Simulation summary

MACE-MPA-0 (machine-learned potential) gives GeO₂Sn (No. 31) (remark: doubtful: it includes the strain energy of another functional's geometry) a formation energy from the elements of -1.3 eV/atom.
PBEsol predicts that GeSiO4 (C2221) has a formation energy from the elements of -2.2 eV/atom.
PBE+D3(BJ) gives In2SbAs (P3m1) a formation energy from the elements of -0.1 eV/atom.
PBE+D3(BJ) predicts that In4TeSeS2 (P3m1) has a formation energy from the elements of -0.4 eV/atom.